DFT results

In2Ga3Al3As8 (indium gallium aluminum arsenide) (R3m) by HSE06 (remark: doubtful: it includes the strain energy of another functional's geometry) -> E_form -0.49 eV/atom
Ba2Ca2Cd2AsPBi2 (Cm) by HSE06 -> E_form -0.96 eV/atom
MgBeSe2 (I-42d) by HSE06 -> E_form -1.14 eV/atom
AsBiRb6 (P-6m2) by MACE-MPA-0 (machine-learned potential) -> E_form -0.29 eV/atom